Computed values

tetragonal Be2Ta3 in P4/mbm, r2SCAN structure | HSE06 + Boltzmann transport with a constant mean free path (remark: not checked against measurements) | orbital magnetoresistance with the field perpendicular to the current (three-axis average, field × mean free path = 100 T nm): 0.75 % | orbital magnetoresistance with the field perpendicular to the current (three-axis average, field × mean free path = 1000 T nm): 25 % | ordinary (orbital) longitudinal magnetoresistance averaged over three axes at a field–mean-free-path product of 100 T nm: 0.28 % | ordinary (orbital) longitudinal magnetoresistance averaged over three axes at a field–mean-free-path product of 1000 T nm: 7.3 %
α-quartz SiO2 in P3221, S on O's site next to interstitial O, charge 0, C1 symmetry, atom: the defect's O, with 1 Si and 1 S as neighbours | r²SCAN | ωE (stiffest axis, all other atoms clamped): 824 cm^-1 | middle principal Einstein frequency of the atom with the rest of the lattice held fixed: 579 cm^-1 | ν̃_E (softest axis, all other atoms fixed): 267 cm^-1
corundum (aluminum(III) oxide), F at an interstitial site (F_i) | r²SCAN with HSE06 band edges (remark: a lower state may be missing) | no-phonon line energy for electron trapping by the defect in charge state 0: 5.91 eV | Franck–Condon relaxation energy on electron trapping by the 0 charge state: 2.77 eV | average phonon energy ⟨ħω⟩ for electron trapping at a defect of charge 0: 75 meV | S (Huang–Rhys, lower bound) for e⁻ capture at q = 0: 37.1 | classical activation energy for non-radiative electron capture by a centre of charge 0: 0.89 eV | emission bandwidth at room temperature for electron capture by a center of charge 0: 1.13 eV
the aqueous cleavage of the Si-O bond of SiH2(OH)-OSiH3 (a cluster model of hydrogen silsesquioxane) by acid hydrolysis with H3O⁺, 3 further explicit waters, etchant at 1 mol/L, associative path | ωB97M-V/C-PCM//B3LYP-D4 (remark: this method missed its lab check; probably too high, as the hydronium must stay beside the bond) | Gibbs energy of activation at 25 °C taken as the largest increase from the reactants or any preceding minimum: 77.6 kJ/mol | log10(k_Eyring/s⁻¹) per bond at 25 °C with 1 mol/L etchant: -0.8
gaseous PtCl3, name: platinum trichloride | ωB97X-D3(BJ) | harmonic wave number ν̃ of vibration 1 of 6 in order of increasing energy: 30 cm^-1 | harmonic wave number ν̃ of vibration 2 of 6 in order of increasing energy: 118 cm^-1 | harmonic wave number ν̃ of vibration 3 of 6 in order of increasing energy: 147 cm^-1 | harmonic wave number ν̃ of vibration 4 of 6 in order of increasing energy: 413 cm^-1 | harmonic wave number ν̃ of vibration 5 of 6 in order of increasing energy: 424 cm^-1 | harmonic wave number ν̃ of vibration 6 of 6 in order of increasing energy: 425 cm^-1
zinc-blende CdTe in F-43m, vanadium (V, which isn't a vacancy) on Cd's site, with the pure elements as reservoirs | HSE (remark: a hybrid suits this metal reservoir poorly; not checked against measurements) | energy of defect formation with the Fermi level at the gap centre: 0.01 eV | equilibrium charge state for a mid-gap Fermi level: 0.00 e | defect formation energy at the valence band maximum (q = +1): -0.61 eV | defect formation energy at the valence band maximum (q = 0): 0.01 eV
a-C:H (36 at.% H, C96H54), reaction C=C + HF → C(F)-CH of one molecule with one C=C bond, at one 1.34 Å bond picked for a low transition state, with the attacked C bonded to 3 C, and the double bond's other C to 1 H and 2 C at angles of 116° and 128° to the bond | r²SCAN on r²SCAN+rVV10 geometries (remark: barely checked against measurements; the glass is a bond-switching model; probably about 0.2 eV too low, to judge by coupled cluster on molecules) | transition-state energy relative to the gas-phase molecule and pristine glass: 0.68 eV | activation barrier ΔE‡ referenced to the molecule's most stable precursor state at the bond: 0.94 eV
O(2×1)/Mo(110) with threefold-hollow adsorption at θ_O = 0.5, surface Mo atom (bonded to 2 O and 10 Mo, and to Cl of the adsorbate; 1.1 Å below the adsorbate-free surface's top heavy atom) beside adsorbed atomic Cl, coverage 0.89 per nm² | r²SCAN on r²SCAN+rVV10 geometries | ground-state q_Bader(Mo): 0.73 e | Mo Bader charge (core-hole state, incl. hole charge): 0.27 e
F⁻-induced scission of the Al–O bond of Al(OH)2(H2O)-OSi(OH)3 (a model cluster for Al silicate) in water, 3 further explicit waters, etchant at 1 mol/L, a path on which the metal first binds the new group | ωB97M-V/SMD//B3LYP-D4 (remark: this method missed its lab check; includes the metal's uptake of water; the metal may hold too few waters; forms with a further bridge, which can be much lower, were left out) | electronic energy of the post-reaction complex with respect to the separated reactants: -115.0 kJ/mol
HfCp2Cl2 adsorbed on β-Si3N4(0001) with 6.0 F and 6.0 NH per nm², coverage 0.67 per nm², intact | rev-vdW-DF2//r²SCAN+rVV10 (remark: not checked against measurements) | adsorption energy, defined as E(adsorbate/surface) − E(surface) − E(free adsorbate): -0.59 eV
atomic F adsorbed on Co(0001) | r²SCAN+rVV10//rev-vdW-DF2 (remark: the same calculation in rev-vdW-DF2 missed its lab check on binding energies) | harmonic Gibbs free energy of adsorption at 10 Pa and 200 °C: -3.55 eV | harmonic Gibbs free energy of adsorption at 10 Pa and 300 °C: -3.34 eV | harmonic Gibbs free energy of adsorption at 10 Pa and 400 °C: -3.14 eV
amorphous gallium-zinc oxide (5:1 Ga:Zn), O atom (neighbours Ga at 1.83 Å (which has 4 O), Ga at 1.97 Å (5 O), Zn at 2.00 Å (3 O); 3.5 Å from the defect) at an O vacancy holding one H (charge 0; as H on metal; the missing O was bonded to 3 Ga; nearest metals Ga at 1.8 Å, Ga at 1.9 Å, Ga at 2.8 Å, Ga at 2.9 Å and Zn at 3.4 Å) | LAK on r²SCAN geometries (remark: not checked against measurements; a learned potential made the glass; the structure isn't a minimum in HSE06; this form is never the stable one in HSE06) | isotropic ¹⁷O hyperfine constant a_iso: -30.3 MHz | ¹⁷O HFC tensor principal value of least magnitude: -24.5 MHz | principal ¹⁷O hyperfine coupling constant of intermediate magnitude: -24.5 MHz | largest-magnitude ¹⁷O A-tensor principal component: -41.8 MHz
InGaZnO4 in the amorphous state, O atom (bonded to 1 In, 2 Ga and 1 Zn; 3.14 Å from the defect) at interstitial H (charge -1; as a hydroxyl; nearest metals Zn at 2.4 Å, Ga at 2.7 Å, In at 2.8 Å, In at 2.9 Å and Zn at 3.3 Å) | r²SCAN (remark: not checked against measurements; a learned potential made the glass; metals trap two of the electrons, and in HSE06 such forms are almost never as stable as charge +1; includes a lasting rearrangement of the glass; without the cell's charged background, about 0.2 eV higher per unit of positive charge; with the core hole its sign may differ) | O 1s binding energy shift in the initial-state approximation, relative to the O mean in the pristine film: 0.72 eV | change in the atom's initial-state O 1s binding energy on introducing the defect: 0.12 eV
Nb adatom on free-standing monovacancy graphene (one C atom missing) | HSE06+rVV10 on r²SCAN+rVV10 geometries (remark: the same calculation in r2SCAN+rVV10 missed its lab check) | E_ads at the most favorable site, referenced to the isolated atom, positive for binding: 8.23 eV | saddle-point energy for passing through, measured from the free-atom limit: -4.03 eV | energy relative to an adatom on the pristine sheet at its deepest site: -7.03 eV | transition-state energy for passing through the sheet, relative to an adatom on the pristine sheet: -2.83 eV
gallium monoarsenide (GaAs), N–vacancy complex (NAs–VAs), in its lowest form at each charge | r²SCAN | lowest eigenvalue of the elastic dipole tensor in charge state -1, with the Fermi level at the VBM (positive for lattice expansion): -29.2 eV | middle of the three eigenvalues of the elastic dipole P, charge state q = -1, Fermi level pinned at the VBM, P > 0 for expansion: -27.6 eV | maximum eigenvalue of the elastic dipole tensor Pij for q = -1 and EF = E_VBM (positive = expansive): -13.7 eV
decomposition H2O* → OH* + H* over Si-terminated IrSi(011), indexed with b < a < c | RPBE//rev-vdW-DF2 (remark: not checked against measurements) | reaction energy for separately adsorbed reactants and products: -0.87 eV